{"compound": "cubic Ti₂MoSi", "space_group": "F4̄3m", "method": "DFT-r2SCAN", "bulk elastic modulus [GPa]": 158}
{"compound": "monoclinic Nb₈Mo₂Co₂Pt₃", "space_group": "Pm", "method": "DFT-r2SCAN", "bulk elastic modulus [GPa]": 222}
{"compound": "rhombohedral magnesium aluminium oxide", "space_group": "R3̄m", "method": "DFT-r2SCAN", "bulk elastic modulus [GPa]": 94, "experimental value": "MgAl2O4 (cubic, Fd-3m): bulk modulus = 195 GPa (polycrystal, 293 K)"}
{"compound": "cubic VAlSi₃₀C₃₂", "space_group": "P4̄3m", "method": "r2SCAN+rVV10", "bulk elastic modulus [GPa]": 226}
{"compound": "Fe2(SeO4)3", "space_group": "R-3", "method": "r2SCAN+U", "bulk elastic modulus [GPa]": 47}
{"compound": "trigonal Li₆Hf₂TiN₆", "space_group": "P3̄1m", "method": "DFT-r2SCAN", "bulk elastic modulus [GPa]": 143}
{"compound": "trigonal Au₂Al₃Bi", "space_group": "P3̄m1", "method": "DFT-r2SCAN", "bulk elastic modulus [GPa]": 67}
{"compound": "monoclinic Ca₃Gd₉Al₁₃Si₇O₄₄N₄", "space_group": "C2", "method": "DFT-r2SCAN", "bulk elastic modulus [GPa]": 182}
{"compound": "cubic In₄GeS₄", "space_group": "Pa3̄", "method": "DFT-r2SCAN", "bulk elastic modulus [GPa]": 33}
{"compound": "tetragonal La₃Al₂O₇", "space_group": "I4/mmm", "method": "DFT-r2SCAN", "bulk elastic modulus [GPa]": 189}
{"compound": "rhombohedral MgSnS₂", "space_group": "R3̄m", "method": "r2SCAN+rVV10", "bulk elastic modulus [GPa]": 70}
{"compound": "RbK2In3O6", "space_group": "P-3m1", "method": "DFT-r2SCAN", "bulk elastic modulus [GPa]": 100}